Calculated properties

## CuZr (Cm), +3% biaxial strain in the (010) plane
PBEsol results
distance from zirconium to the furthest atom in its first coordination sphere: 3.370 Å
strain along the (010) plane normal: -3.091 %